Simulation summary

Formula & Space group & System & Theory & Result \\
\hline
InGa2B2Sb5 & R3m & (11-20) surface, 6.1 Å film & DFT-LDA & electronic DOS in a window of about ±0.2 eV centered on the Fermi energy 0.159 states/eV per atom \\
Ta$_{2}$Fe$_{3}$Co & P6$_{3}$/mmc, No. 194 & (10$\bar{1}$0)-oriented surface, 8.1-Å-thick slab & HSE & electronic DOS in a window of about ±0.2 eV centered on the Fermi energy 0.473 states/eV per atom; spin polarization near E$_{F}$ -17.09 %; maximum site-projected spin moment 3.331 μB \\